Calculated properties

We ran r2SCAN+rVV10 on the etch step (*O)3SiF + CH3F(g) → (*O)2SiF2 + *OCH3 (CH3F breaking the Si-O back bond) on (101)-oriented SiO2 in the alpha-cristobalite phase with 4.9 surface F atoms per nm² (supercell cross-section 1.63 nm²) (remark: this method missed its lab check on barriers) and found that its activation barrier (from the adsorbed state) is 2.70 eV, its transition-state energy (relative to the separated reactants) is 2.38 eV, its reverse barrier is 2.28 eV and its overall barrier (largest rise from any state to a later one) is 2.70 eV.